Formula; Space group; System; Functional; Remark; Formation energy with Fermi level in mid gap [eV]; Most stable charge with Fermi level in mid gap [e]
cubic Dy2O3; -; Se-for-O substitution, chemical potentials referenced to the elemental phases; rev-vdW-DF2 with HSE06 band edges; "the guest's 4f shell is frozen; not checked against measurements"; 4.95; 0.00
BiSbTe3; P2/m, monoclinic; Co-for-Sb substitution, ordered compound, μi set to the pure elements; rev-vdW-DF2 with HSE06 band edges; "an unsure finite-size correction; not checked against measurements"; 1.07; 0.00